Calculations on the reaction CHNH* → CNH* + H* on Si/Ti-terminated Ti5Si3(0001) with harmonic transition-state theory on optB88-vdW//rev-vdW-DF2 (remark: the same calculation in rev-vdW-DF2 missed its lab check on barriers; the program warned about an electronic state; an adsorbed atom has sunk below the surface; the barrier may be too low, as DFT didn't follow the whole path) yield a lg(k_rev/s⁻¹) at 300 °C, site-normalised, unit coverages of -4.2.

With harmonic transition-state theory on optB88-vdW//rev-vdW-DF2, we obtain for the reaction Ru(CH2CHCHCH2)(PhEt)* + O* → Ru(CH2CHCHCH2)* + cyclo[C(CH2CH3)(O)CHCHCHCHCH]* on Ru(0001) (PhEt: ethylbenzene) (remark: the same calculation in rev-vdW-DF2 missed its lab check on barriers; the saddle is only one stage's, and another may be higher; a lower path, on which other bonds change too, may exist; the barrier may be far too high, as the path may not begin at the reactant's lowest pose; the path may not begin at the reactant's pose; DFT didn't follow the whole path) a lg(k_rev/s⁻¹) at 300 °C, site-normalised, unit coverages of 1.5.

With harmonic transition-state theory on r2SCAN+rVV10//rev-vdW-DF2, we obtain for the dissociation of adsorbed HCHO into adsorbed CH2 and O on the Ir(111) surface precovered with 1.9 MeCp ligands per nm² (cell cross-section 1.61 nm^2) (remark: the same calculation in rev-vdW-DF2 missed its lab check on clean surfaces' barriers; an adsorbed state may be short-lived) a lg(k_rev/s⁻¹) at 300 °C, site-normalised, unit coverages of 1.8.

With harmonic transition-state theory on RPBE//rev-vdW-DF2, we obtain for the reaction Ni(cyclo[CCHCHCHCH])(CH2CHCH2)* → Ni(CH2CHCH2)* + cyclo[CCHCHCHCH]* on Al-terminated NiAl(100) (remark: the saddle has no imaginary mode on a rigid slab; close to its periodic image, so may depend on the cell's size) a lg(k_rev/s⁻¹) at 300 °C, site-normalised, unit coverages of 3.6.

With harmonic transition-state theory on rev-vdW-DF2, we obtain for the elementary step Si2H6* → SiH3SiH2* + H* on the Si-terminated (210) surface of TiSi (cell with b < c < a) (remark: this method missed its lab check on barriers; the barrier may be far too high, as the path may not begin at the reactant's lowest pose; no saddle, as the path falls straight to the products) a lg(k_rev/s⁻¹) at 300 °C, site-normalised, unit coverages of 7.9.

With harmonic transition-state theory on optB88-vdW//rev-vdW-DF2, we obtain for the reaction Mo(PhEt)2* + O* → Mo(cyclo[C(CHCH3)CHCHCHCHCH])(PhEt)* + OH* on Mo(110) (PhEt: ethylbenzene) (remark: the same calculation in rev-vdW-DF2 missed its lab check on barriers; an adsorbate's ring lies on the surface, and has nearly left its metal) a lg(k_rev/s⁻¹) at 300 °C, site-normalised, unit coverages of -17.3.

With harmonic transition-state theory on r2SCAN+rVV10//rev-vdW-DF2, we obtain for the reaction Al(CH3)3* → Al(CH3)2* + CH3* on Al/Ir-terminated IrAl(110) precovered with 9.8 F per nm² (1.02 nm² cell) (remark: the same calculation in rev-vdW-DF2 missed its lab check on clean surfaces' barriers; the surface itself rearranges; an adsorbed state may be short-lived; the layer rearranges into a higher form than its reference, and a lower one may exist; the layer has a lower arrangement that the search missed; the search may have missed a lower arrangement of the layer; may include a further rebuilding of the surface; an earlier saddle may be higher) a lg(k_rev/s⁻¹) at 300 °C, site-normalised, unit coverages of 6.4.

Calculations on the reaction SiIN(CH3)2* → SiN(CH3)2* + I* on Si/Ti-terminated C54-TiSi2(131) (axes a < b < c) with harmonic transition-state theory on RPBE//rev-vdW-DF2 yield a lg(k_rev/s⁻¹) at 300 °C, site-normalised, unit coverages of 5.5.

With harmonic transition-state theory on RPBE//rev-vdW-DF2, we obtain for the reaction AlH2(hfac)* → AlH2* + hfac* on Al/Cu-terminated θ-CuAl2(101) (hfac: hexafluoroacetylacetonate) (remark: the surface itself rearranges; the saddle has no imaginary mode on a rigid slab; the barrier may be too low, as DFT didn't follow the whole path; DFT didn't follow the whole path) a lg(k_rev/s⁻¹) at 300 °C, site-normalised, unit coverages of 11.1.

Calculations on the surface reaction SiHSi_ads → SiH_ads + Si_ads on single-crystal Rh(100) with harmonic transition-state theory on RPBE//rev-vdW-DF2 yield a lg(k_rev/s⁻¹) at 300 °C, site-normalised, unit coverages of 2.3.

Calculations on SiH3N(CH3)2* → N(CH3)2* + SiH3* over CsCl-type RuSi(110) terminated by Ru and Si, Si precoverage 14.4 nm⁻² (cell cross-section 0.97 nm^2) with harmonic transition-state theory on r2SCAN+rVV10//rev-vdW-DF2 (remark: the same calculation in rev-vdW-DF2 missed its lab check on clean surfaces' barriers; the surface itself rearranges) yield a lg(k_rev/s⁻¹) at 300 °C, site-normalised, unit coverages of 3.5.